[DFT (r2SCAN)] HfSi2 [C2/c], Zn replacing Hf, 1 in 10: substitution energy E_sub = 4.0 eV
[DFT (PBEsol)] Li5AuO4 [C2/m], S replacing O, 1 in 16: substitution energy E_sub = 2.5 eV
[DFT (r2SCAN)] AlB2-type VB2, Na replacing vanadium, 1 in 8: substitution energy E_sub = 3.4 eV
[rev-vdW-DF2] Hf3Te2 [I4/mmm], Bi replacing Hf (13-fold site), 1 in 15 (remark: doubtful: it includes the strain energy of another functional's geometry): substitution energy E_sub = 1.4 eV
[DFT (LDA)] CaCu4P2 [R-3m], Co replacing Cu (6-fold site), 1 in 16 (remark: doubtful: it includes the strain energy of another functional's geometry): substitution energy E_sub = 0.2 eV
[DFT (LDA)] CoGaSn [F-43m], Cu substituting for Ga, 1 in 8: substitution energy E_sub = 0.8 eV
[DFT (r2SCAN)] In6Ga2As5Sb3 [Pm], Te replacing Sb (next to 1 Ga and 3 In), 1 in 6 (remark: doubtful): substitution energy E_sub = 0.0 eV
[rVV10] Ta2WSe4Te2 [P3m1], I replacing Se (site 2 of 4), 1 in 16: substitution energy E_sub = -0.2 eV
[DFT (r2SCAN)] NbVMnSe4 [P1], Cl substituting for Se (next to 1 Mn, 1 Nb and 2 V), 1 in 16 (remark: doubtful: the cells may differ in a second way, such as a distortion that only some of them made, so their differences needn't come from the stated change): substitution energy E_sub = -0.5 eV
[hybrid DFT (HSE06)] chalcopyrite CuAlS2 [I-42d], P substituting for Al, 1 in 8 (remark: doubtful: it includes the strain energy of another functional's geometry): substitution energy E_sub = 4.6 eV
[MS0] LaRh2Zn5 [Immm], In substituting for Zn (9-fold site), 1 in 20 (remark: doubtful: it includes the strain energy of another functional's geometry): substitution energy E_sub = -0.1 eV
[PET-OMat-S (machine-learned potential)] SC16 GaAs, Fe replacing Ga, 1 in 16: substitution energy E_sub = 1.4 eV
[MACE-MPA-0 (machine-learned potential)] Y6SbP2Se3 [P-1], Br replacing P, 1 in 6: substitution energy E_sub = 1.3 eV
[r2SCAN+SOC] In4Ga4P3As5 [Pm], Bi replacing As (site 3 of 5), 1 in 10: substitution energy E_sub = 1.4 eV
[DFT (PBEsol)] Ni2Ge [P6_3/mmc], Sb replacing Ge, 1 in 12: substitution energy E_sub = 0.9 eV
[r2SCAN+rVV10] LaAuO [P4/nmm], Ni replacing Au, 1 in 16: substitution energy E_sub = 2.2 eV
[DFT (r2SCAN)] hexagonal YInO3 [P6_3cm], Tl replacing In, 1 in 6: substitution energy E_sub = 2.7 eV
[hybrid DFT (HSE06)] suredaite (PbSnS3), Al replacing Sn, 1 in 8 (remark: doubtful: it includes the strain energy of another functional's geometry): substitution energy E_sub = -0.5 eV
[DFT (PBEsol)] Mn4As6S3 [R3m], Si replacing As (site 2 of 4), 1 in 12: substitution energy E_sub = 0.1 eV
[MS-PBEl] Mg2PbMnO6 [R3], In replacing Mg (site 1 of 2), 1 in 8 (remark: doubtful: it includes the strain energy of another functional's geometry): substitution energy E_sub = 2.8 eV
[SevenNet-l3i5 (machine-learned potential)] zinc blende HgSe, Be replacing Hg, 1 in 16: substitution energy E_sub = -0.8 eV
[hybrid DFT (HSE06)] Cd7HgS6Te2 [P3m1], Cl replacing S (site 1 of 6), 1 in 18 (remark: doubtful: it includes the strain energy of another functional's geometry): substitution energy E_sub = 0.6 eV
[DFT (PBEsol)] Ra2VNbO6 [I4/mmm], Gd replacing Ra, 1 in 6 (remark: not the ground state; doubtful): substitution energy E_sub = -0.2 eV
[r2SCAN+rVV10] GeSb4STe6 [P-3m1], Hg substituting for Sb (next to 6 Te), 1 in 16: substitution energy E_sub = 0.4 eV
[DFT (r2SCAN)] GeSiCSn [I2_12_12_1], N replacing C, 1 in 8: substitution energy E_sub = -0.6 eV
[hybrid DFT (HSE06)] Pb5Sn2Se2Te5 [Cm], Bi replacing Pb (site 2 of 5), 1 in 15: substitution energy E_sub = 1.2 eV
[DFT (r2SCAN)] Y3NiAlS7 [P6_3], P replacing S (site 3 of 3), 1 in 14 (remark: doubtful: two programs disagree under PBEsol): substitution energy E_sub = 2.1 eV
[r2SCAN-L] hcp Ag, substitutional Fe impurity, 1 in 36 (remark: doubtful: it includes the strain energy of another functional's geometry): substitution energy E_sub = 1.6 eV
[SevenNet-0 (machine-learned potential)] HfSnSe2Te2 [P3m1], Cl substituting for Te (next to 3 Sn), 1 in 8 (remark: doubtful: it includes the strain energy of another functional's geometry): substitution energy E_sub = -1.3 eV
[DFT (PBEsol)] Y2PdGa7 [P-4m2], Cd substituting for Ga (site 2 of 5), 1 in 28: substitution energy E_sub = 0.1 eV
[DFT (r2SCAN)] GaAl2PSb2 [Cm], Si replacing P, 1 in 6: substitution energy E_sub = 1.9 eV
[DFT (r2SCAN)] Hf5Ge3 [P6_3/mcm], Nb replacing Hf (8-fold site), 1 in 20: substitution energy E_sub = 0.0 eV